{"compound": "Ta in place of Ni at the Σ = 9 (221) symmetric tilt grain boundary (tilt axis [1-10]) in CsCl-type NiAl", "system": "substituting for Ni 1.3 Å from the boundary plane, one solute atom per 0.74 nm²", "method": "r2SCAN meta-GGA", "remark": "not checked against measurements", "segregation energy E_seg (zero: solute substituting in bulk NiAl, negative: bound) [eV]": -0.30}